According to rev-vdW-DF2, the reaction SiClF2* → SiF2* + Cl* on Si-terminated HfSi(210) (axes b < c < a) has a r(Si···Cl) of the scissile bond in the transition structure of 2.93 Å, a modulus of the imaginary harmonic frequency of the transition structure on a rigid slab of 69 cm-1, a net Bader charge of the adsorbate at the transition state of -0.93 e and a ΔZPE‡ (forward) of -0.01 eV. According to HISS, H_i near the SiO2/Si-strained Si0.75Ge0.25(110) interface (0.3 Å into Si0.75Ge0.25 from interface 1, Si coordination 2 (charge +1) and 1 (charge -1)) (remark: one site in one model; the same calculation in HSE06 missed its lab check) has an ε(+1/-1) − E_VBM, Si0.75Ge0.25 of 0.77 eV. According to r²SCAN-D4//ωB97X-D3(BJ), the gas-phase protolysis Ta((CH3)3CN)(N(CH3)2)3 + HCOOH → Ta((CH3)3CN)(N(CH3)2)2(HCOO) + HN(CH3)2 (remark: the same calculation in ωB97M-V missed its lab check on transition metals' reaction enthalpies) has a ΔH of reaction at 298 K of -84.5 kJ mol⁻¹. According to DFT-r2SCAN, an O atom (neighbours Ga at 1.82 Å (which has 5 O), In at 2.08 Å (5 O), In at 2.27 Å (5 O); 3.35 Å from the defect) at an O vacancy with one H 2.7 Å away (charge 0; as H on metal; the missing O was bonded to 2 In and 2 Ga; the metals nearest to the vacant site are In at 1.9 Å, Ga at 2.1 Å, In at 2.2 Å, Ga at 2.5 Å and Ga at 3.6 Å) in amorphous In-Ga oxide (In:Ga = 2:1) (remark: not checked against measurements; a learned potential made the glass; this form is never the stable one in HSE06) has an A_iso(¹⁷O) of -31.4 MHz, a ¹⁷O hyperfine tensor eigenvalue closest to zero of -24.3 MHz, an intermediate-magnitude principal value of the ¹⁷O hyperfine tensor of -24.4 MHz and a largest-magnitude ¹⁷O A-tensor principal component of -45.6 MHz. At the DD-PBE0 on HSE06 geometries level, a substitutional antimony impurity at the yttrium site (Sb_Y) in cubic Y2O3 (+1 charge state, spin-1/2, at the Y site with 6 O neighbors at an average distance of 2.28 Å, near-C3 symmetry) (remark: this charge is never the stable one) shows a total net spin on oxygen atoms of 0.67 electrons, a total net spin on antimony atoms of 0.28 electrons and a total net spin on yttrium atoms of 0.06 electrons. At the DFT-r2SCAN level, a missing titanium atom (V_Ti) in anatase TiO2 (I41/amd, #141) (net spin moment: 1 μB for charge -1, 0 μB for charge -2, metastable defect configuration for charge -1) (remark: one charge is never the lowest (negative U); from an extrapolated curve; such barriers missed their lab check, and real ones can be far lower) shows a Marcus-theory energy barrier to electron capture, initial charge -1 of 0.00 eV. According to HSE06 ΔSCF on r²SCAN geometries, a Zn atom (with a share of the trapped electrons; neighbours O at 1.96 and 1.98 Å; nearest metal Zn at 2.53 Å; 1.5 Å from the defect) at an O vacancy (charge 0; the missing O was bonded to 4 Zn; nearest metals Zn at 1.2 Å, Zn at 1.5 Å, Zn at 2.6 Å, Zn at 3.0 Å and Zn at 3.0 Å) in amorphous In-Zn oxide (In:Zn = 1:3) (remark: not checked against measurements; a learned potential made the glass; it may ionize in a larger cell; includes a lasting rearrangement of the glass) has a Zn 2p core-level binding energy shift relative to the Zn average in the defect-free film of 0.02 eV. At the PBEsol on rescaled r²SCAN geometries level, interstitial chlorine (Cl_i) in intermetallic NbAl3 (I4/mmm, #139) (Cl at its most stable position, relative to Cl2 gas) (remark: not checked against measurements) shows a solution energy without ZPE correction of 4.71 eV and a solution energy including r2SCAN zero-point energy of 4.75 eV.